{"compound": "tetragonal NbNi2Al3", "space_group": "P4/mmm", "method": "GGA-PBEsol", "density of states N(E) averaged over approximately EF ± 0.4 eV [states/eV per atom]": 0.432}
{"compound": "trigonal Mo3PtS7Te", "space_group": "P3m1", "method": "SCAN+rVV10", "density of states N(E) averaged over approximately EF ± 0.4 eV [states/eV per atom]": 0.236}
{"compound": "trigonal InAl5N4P2", "space_group": "P3m1", "system": "lattice fixed to that of GaAl5N4P2", "method": "HSE", "density of states N(E) averaged over approximately EF ± 0.4 eV [states/eV per atom]": 0.084}
{"compound": "orthorhombic Zr6MnFe2Rh3", "space_group": "Cmmm", "method": "r²SCAN", "density of states N(E) averaged over approximately EF ± 0.4 eV [states/eV per atom]": 0.615, "spin polarisation of the electronic states near the Fermi level [%]": 16.48, "highest phonon frequency at q = 0 for the cell used in the calculation [cm^-1]": 248.9, "highest spin moment of any atom [μ_B]": 1.692, "mixing enthalpy with respect to P4/mmm Zr2MnRh and P4/mmm Zr2FeRh [meV per atom]": 10.77}
{"compound": "ScCo2Ag", "space_group": "P4/mmm", "method": "HSE", "remark": "doubtful: it relaxed to a cell whose proportions differ from the given one's by over 8%", "density of states N(E) averaged over approximately EF ± 0.4 eV [states/eV per atom]": 0.443, "spin polarisation of the electronic states near the Fermi level [%]": -9.75, "highest phonon frequency at q = 0 for the cell used in the calculation [cm^-1]": 262.4, "highest spin moment of any atom [μ_B]": 1.869}
{"compound": "Ni3Sn-type Ti3In", "method": "HSE", "density of states N(E) averaged over approximately EF ± 0.4 eV [states/eV per atom]": 0.661}
{"compound": "Nb2Se3Te", "space_group": "P-6m2", "method": "SCAN+rVV10", "density of states N(E) averaged over approximately EF ± 0.4 eV [states/eV per atom]": 0.770}
{"compound": "orthorhombic Ta2AlCo5", "space_group": "C222", "method": "GGA-PBEsol", "density of states N(E) averaged over approximately EF ± 0.4 eV [states/eV per atom]": 1.022, "spin polarisation of the electronic states near the Fermi level [%]": -25.79, "G_Hill [GPa]": 64.98, "E_VRH [GPa]": 178.1, "highest phonon frequency at q = 0 for the cell used in the calculation [cm^-1]": 388.2, "highest spin moment of any atom [μ_B]": 0.793}